polar orthorhombic (Pca21) ZrO2 with Sn on 6.25% of the cation sites, (111) film at +2% biaxial strain, one quasi-random Zr30Sn2O64 cell by r²SCAN (remark: not checked against measurements) -> lattice constant a 5.361 Å, lattice constant b 5.103 Å, lattice constant c 5.126 Å
otherwise clean Si₀.₅Ge₀.₅(001)-2×1 with its in-plane lattice constant fixed to that of Si (strain −2.0%), reaction SbH* → Sb* + H* (decomposition of an adsorbed fragment; the group's H moves to a surface Ge atom that is bonded to its site) bridging neighbouring atoms of two dimers in one row (Si and Si), slab model with a 2.36 nm² lateral cell by r2SCAN+rVV10 (remark: one random arrangement of the alloy; the reference surface relaxed to a lower form) -> zero-point correction to the activation barrier -0.06 eV, zero-point correction to the reaction energy 0.03 eV
SiO₂ on Si(001), model 2, Si dangling bond (backed by three Si, a centre of the Pb family) with added F near the interface, d_int = 1.3 Å (in Si, from interface #2) by r²SCAN (remark: one site in one model; the site was built around H, so may be tight; a lower structure may be missing; not checked against measurements) -> binding energy (positive if bound) relative to interstitial F 7.2 Å into the Si (Fermi level at the VBM of Si) 2.49 eV, binding energy (positive if bound) relative to interstitial F 7.2 Å into the Si (Fermi level at mid-gap of Si) 2.87 eV, binding energy (positive if bound) relative to interstitial F 7.2 Å into the Si (Fermi level at the CBM of Si) 2.49 eV
bare Co(0001), surface Co atom (bonded to 9 Co, and to N of the adsorbate; 0.2 Å above the adsorbate-free surface's top heavy atom; one of 2 alike) beside the adsorbed product of the step SiH3(NiPr2) → SiH3* + NiPr2*, coverage 1.19 per nm² by PBEsol ΔSCF on r2SCAN+rVV10 geometries (remark: its lab check passed, but had no case like this; its calibration, in a metal, may not carry over; the product may have lower forms; about the mean of a spin-split line) -> core-level Co 2p3/2 binding energy (from the Fermi level, calibrated to one measured line) 778.26 eV
(112̄0)-oriented 4H-SiC with its surface capped by H atoms, neutral Ga atom on Si's site, simulation box cross-sectional area: 1.07 nm2 by rev-vdW-DF2//r2SCAN+rVV10 (remark: r2SCAN+rVV10 missed its lab check) -> segregation energy from the fifth atomic layer to the top atomic layer (negative if favourable) 0.14 eV, segregation energy from the fifth atomic layer to the second atomic layer (negative if favourable) 0.06 eV, segregation energy from the fifth atomic layer to the third atomic layer (negative if favourable) -0.01 eV, segregation energy from the fifth atomic layer to the fourth atomic layer (negative if favourable) 0.00 eV, segregation energy from the fifth atomic layer to the top atomic layer, with that site's H gone to the gas as ½ H2 (negative if favourable) -0.87 eV
bond cleavage in H₂O* to yield OH* and H* on Ru(0001) with an acetylacetonate adlayer of 2.5 ligands nm⁻², 1.59 nm² cell, acac: acetylacetonate by harmonic transition-state theory on r2SCAN+rVV10//rev-vdW-DF2 (remark: the same calculation in rev-vdW-DF2 missed its lab check on clean surfaces' barriers) -> log10 of the forward rate constant in s⁻¹ (200 °C) -1.2, log10 of the forward rate constant in s⁻¹ (300 °C) 1.4, log10 of the forward rate constant in s⁻¹ (400 °C) 3.2, log10 of the backward rate constant in s⁻¹ (300 °C, per site at unit coverages) 0.3
HfSi(210) surface reaction CH₂CHCHC* → CHCHCHC* + H* (Si-terminated slab, cell edges b < c < a) by r2SCAN+rVV10//rev-vdW-DF2 (remark: the same calculation in rev-vdW-DF2 missed its lab check) -> activation barrier from the adsorbed reactant 1.04 eV
As dangling bond (back-bonded to two Ga) near the Al₂O₃/As-terminated GaAs(001) interface, 0.7 Å into the GaAs from interface 1, the upper As-terminated (001) face of GaAs against Al2O3, total charge 0, reaction: As-H + H′2 → As-H′ + HH′ by r2SCAN+rVV10 (remark: one path at one site in one model; an end point may not be fully relaxed; the path dips below its end; not checked against measurements) -> energy of the final state relative to the neutral passivated site alone and H2 in the gas 0.21 eV
short-circuited Ru(0001)/Hf₀.₅Zr₀.₅O₂(111)/Ru(0001) capacitor with a polar Pca2_1 film, 6 cation planes thick, ordered alloy, hcp Ru strained to fit the film, abrupt single-domain model, polarization counted from cubic fluorite, with Sc in place of all the outermost cations and 1/2 O removed for each outermost cation at its top interface, at the top electrode by TASK on r2SCAN+rVV10 geometries (remark: the same calculation in r2SCAN+rVV10 missed its lab check; includes any change in the interface's bonding) -> change in the electron barrier on polarization switching (pointing away from the electrode minus toward it) 0.05 eV
Ni(iPr-amd)2* → Ni(CH₃CH(CH₃)NC(CH₃)NC(CH₃)CH₃)(iPr-amd)* + H* on Al/Ni-terminated NiAl(110) precovered with 1.8 CH₃CH(CH₂)CH₃ per nm², 1.64 nm² cell, iPr-amd: N,N'-diisopropylacetamidinate by r2SCAN+rVV10//rev-vdW-DF2 (remark: the same calculation in rev-vdW-DF2 missed its lab check on clean surfaces' barriers) -> activation barrier from the adsorbed reactant 1.26 eV
wurtzite ZnS with 8.33% Cd on the cation sublattice, σ = 0, monodomain, single SQS configuration, Zn₄₄Cd₄S₄₈ by DFT-LDA (remark: not checked against measurements) -> piezoelectric constant e33 0.22 C/m², piezoelectric constant e31 -0.18 C/m², piezoelectric constant e15 -0.12 C/m², piezoelectric constant e31,f of a clamped film -0.25 C/m²
F at the Σ13 (431)[-111] symmetric tilt grain boundary in fcc Cu, one solute atom per 0.98 nm² by RPBE (remark: only its sign in r2SCAN was checked against measurements) -> Rice-Wang change in the work of separation per solute atom (negative if embrittling) (solute left where the cleavage finds it) -1.44 eV
phenol adsorbed on Si(111), with one H on each top Si atom, intact molecule, surface coverage 0.87 nm^-2 by HSE06-D3//r2SCAN+rVV10 (remark: not checked against measurements) -> adsorption energy (negative if bound) -0.48 eV
elementary step Al(CH₃)₂Cl* → Al(CH₃)Cl* + CH₃* on Al₃Sc(111) (Al/Sc termination) precovered with 5.2 I per nm², slab area 1.16 × 10⁻¹⁴ cm² per cell by RPBE//rev-vdW-DF2 (remark: the layer rearranges into a higher form than its reference, and a lower one may exist) -> energy of the transition state less that on the clean surface, both relative to the gas 1.46 eV
amorphous In-Zn oxide (In:Zn = 5:1), O atom (bonded to 3 In at 2.07 Å), defect-free, quenched sample 4 by HSE06 on r2SCAN geometries (remark: such values missed their lab check; a learned potential made the glass) -> quadrupole coupling C_Q of ¹⁷O 6.13 MHz
amorphous InGaZnO4, In atom (neighbours O at 2.12, 2.12, 2.13, 2.14 and 2.22 Å; nearest metal Zn at 3.12 Å; 5.06 Å from the defect) at an O vacancy with one H 4.1 Å away (charge 0; as H on metal; the missing O was bonded to 2 In, 1 Ga and 1 Zn; the metals nearest to the vacant site are In at 1.9 Å, In at 2.1 Å, Zn at 2.2 Å, Ga at 3.3 Å and Ga at 3.4 Å) by HSE06 on r2SCAN geometries (remark: not checked against measurements; a learned potential made the glass; it may ionize in a larger cell; this method's Ga and In couplings were 30 to 70% too small in two measured radicals; the isotropic part lacks core polarization; this form is never the stable one in HSE06) -> isotropic ¹¹⁵In hyperfine coupling 96.0 MHz, principal ¹¹⁵In hyperfine value (smallest in size) 95.0 MHz, principal ¹¹⁵In hyperfine value (middle in size) 96.0 MHz, principal ¹¹⁵In hyperfine value (largest in size) 97.0 MHz